| Compound | Symmetry | System | Theory | Remark | Result |
|---|---|---|---|---|---|
| rhombohedral CoIr₂Ti₄ | R-3m | (10-11)-oriented surface, film thickness 10.9 Å | DFT-r2SCAN | doubtful | density of states within about 0.2 eV of the Fermi level 0.724 states/eV per atom; spin polarisation near the Fermi level 2.95 %; largest spin moment on one atom 1.479 μB |
| Cd2SnSiAs4 | I-4 | (100) surface, 6.0 Å film | DFT-r2SCAN | - | surface energy 0.63 J/m² |